We ran rev-vdW-DF2 on Ni(CH3C(O)CHC(CH2)O) adsorbed on Ni/Si-terminated NiSi(010) (axes b < a < c) and found that its max. C-C bond length (adsorbate) is 1.51 angstrom, its r_max(C–O), adsorbate-internal bonds is 1.38 angstrom, its Ni–C bond distance in the adsorbate is 2.24 angstrom and its Ni–O bond distance in the adsorbate is 2.02 angstrom.
When cyclo[CH(SiI2)CHCHCHCH] adsorbed on the Si-terminated (112) surface of tetragonal MoSi2 is calculated with rev-vdW-DF2 (remark: the surface itself rearranges), the max. C-C bond length (adsorbate) is 1.56 angstrom.
When cyclo[CH2CH2CH2CH2CH2] adsorbed on Mo/N-terminated β-Mo2N(001) is calculated with rev-vdW-DF2, the max. C-C bond length (adsorbate) is 1.55 angstrom.
We ran rev-vdW-DF2 on Mo(CH2CHCH2)Cp(CO)2 adsorbed on Mo(110) precovered with 1.7 (Cp) per nm² (1.75 nm² cell) (remark: an adsorbed state may be short-lived) and found that its max. C-C bond length (adsorbate) is 1.50 angstrom and its r_max(C–O), adsorbate-internal bonds is 1.36 angstrom.
When the adsorbed Si(CH3)(OC(CH3)(CHC(CH3)(O))) species on the (0001) facet of Co is calculated with rev-vdW-DF2, the max. C-C bond length (adsorbate) is 1.51 angstrom.
When a cyclo[CH(SiI2)CHCHCHCH] adsorbate on IrSi(011) with Si termination (axes b < a < c) is calculated with rev-vdW-DF2 (remark: some starts fell apart, so it may be short-lived), the max. C-C bond length (adsorbate) is 1.56 angstrom.
When Al(acac)(CH3)2(ads) on Ru(10-11) (acac: acetylacetonate) is calculated with rev-vdW-DF2, the max. C-C bond length (adsorbate) is 1.51 angstrom, the r_max(Al–O), adsorbate-internal bonds is 1.86 angstrom and the r_max(C–O), adsorbate-internal bonds is 1.40 angstrom.
We ran rev-vdW-DF2 on Al(iPr-amd)I2 adsorbed on Al-terminated θ-CuAl2(001) (iPr-amd: N,N'-diisopropylacetamidinate) (remark: some starts fell apart, so it may be short-lived) and found that its max. C-C bond length (adsorbate) is 1.53 angstrom, its r_max(Al–N), adsorbate-internal bonds is 2.02 angstrom, its r_max(C–N), adsorbate-internal bonds is 1.53 angstrom and its r_max(Al–I), adsorbate-internal bonds is 2.88 angstrom.
We ran rev-vdW-DF2 on chd adsorbed on Al-terminated γ-TiAl(110) (chd: 1,3-cyclohexadiene) and found that its max. C-C bond length (adsorbate) is 1.54 angstrom.
We ran rev-vdW-DF2 on Co(CH2CHCH)(CO)3 adsorbed on the Si-terminated CoSi2(111) surface and found that its max. C-C bond length (adsorbate) is 1.50 angstrom and its r_max(C–O), adsorbate-internal bonds is 1.27 angstrom.
When the C(CH2CH3)CH2CH2CH2CH ring adsorbed on Al/Ni-terminated NiAl(110) is calculated with rev-vdW-DF2, the max. C-C bond length (adsorbate) is 1.54 angstrom.
We ran rev-vdW-DF2 on Ti(N(CH3)2)2Cp adsorbed on Al-terminated Al3Ti(110) and found that its max. C-C bond length (adsorbate) is 1.42 angstrom.
We ran rev-vdW-DF2 on Al(N(CH3)2)2Cp adsorbed on Al-terminated RuAl(100) and found that its max. C-C bond length (adsorbate) is 1.59 angstrom and its Al–C bond distance in the adsorbate is 2.35 angstrom.
When cyclo[CH(SiCl2)CHCHCHCH] on Ru/Si-terminated CsCl-type RuSi(110) is calculated with rev-vdW-DF2, the max. C-C bond length (adsorbate) is 1.53 angstrom.
When Ir(EtCp)(chd) adsorbed on Ir(111) precovered with 5.6 NH per nm² (1.61 nm² cell, chd: 1,3-cyclohexadiene) is calculated with rev-vdW-DF2 (remark: the layer has a lower arrangement that the search missed; the search may have missed a lower arrangement of the layer), the max. C-C bond length (adsorbate) is 1.53 angstrom and the r_max(Ir–C), adsorbate-internal bonds is 2.30 angstrom.
We ran rev-vdW-DF2 on BHOC(CF3)(CHC(CF3)(O))(ads) on Cu(111) and found that its max. C-C bond length (adsorbate) is 1.53 angstrom and its r_max(C–F), adsorbate-internal bonds is 1.36 angstrom.